HSE06 run on tetragonal GaMg2Rh3 (space group P4/mmm) finished: computed band gap = 0.00 eV
LDA run on orthorhombic Ba2CuO3 (space group Immm), Cl at the O position (ClO) (next to 1 Cu), sublattice concentration 1/15 finished: density of states within about 0.4 eV of the Fermi level = 0.172 states/eV per atom
r²SCAN-L run on rhombohedral GaIn2N3 (space group R3), neutral vacancy on the Ga sublattice (VGa) (site 1 of 2), 24-atom supercell finished: net spin moment of the cell = 3 μB, largest spin moment on one atom = 0.577 μB
HSE06 run on (10-10)-oriented rhombohedral In3Se surface (space group R-3m), 3.4 Å slab finished: computed band gap = 0.00 eV
HSEsol run on rhombohedral AlMn3Sc2 (space group R-3m), neutral vacancy on the Mn sublattice (VMn), 24-atom supercell finished: density of states within about 0.4 eV of the Fermi level = 0.581 states/eV per atom
r2SCAN run on D022 VAl3 (space group I4/mmm), Sr substituting for V, 1 in 9 finished: lattice constant a = 3.798 Å, lattice constant c = 8.399 Å, mean distance from the doped site to its 12 nearest neighbours = 2.902 Å, change in volume per atom = 4.866 %
PBEsol run on monoclinic Cu2SiTe3 (space group Cm) finished: volume = 25.4 Å³ per atom
LDA run on tetragonal CoTi2 (space group I4/mcm), neutral antisite Ti on the Co sublattice (TiCo), in the cobalt-rich limit, using a cell of 24 atoms (remark: doubtful: it includes the strain energy of another functional's geometry) finished: formation energy = 1.89 eV
PET-OMAD-S (machine-learned potential) run on Au2Cu13 (space group P-1), (001) surface, 11.0 Å film finished: surface energy = 1.72 J/m²
rSCAN run on (001)-oriented monoclinic AsNaS2 surface (space group C2/c), 11.0 Å slab finished: electron affinity = 3.94 eV
r2SCAN run on rhombohedral Ag8Cu (space group R-3) finished: density of states within about 0.2 eV of the Fermi level = 0.271 states/eV per atom
PBEsol run on tetragonal AgAu12Zn3 (space group P4/mmm) finished: density of states within about 0.4 eV of the Fermi level = 0.297 states/eV per atom
HSE06 run on tetragonal AgAl2CuTe4 (space group I-42m) finished: computed band gap = 1.48 eV
B1WC run on In2Ga2P3As (space group Amm2), neutral P-on-In antisite, 32-atom cell finished: computed widest gap near the Fermi level = 0.684 eV, computed gap between filled and empty levels = 0.684 eV
PBEsol run on (110)-oriented monoclinic AuCl4K5 surface (space group C2/m), 12.6 Å slab finished: electron affinity = 1.66 eV
HISS run on (110)-oriented tetragonal CdZr surface (space group P4/nmm), 4.3 Å slab (remark: doubtful: it includes the strain energy of another functional's geometry) finished: surface energy = 1.40 J/m²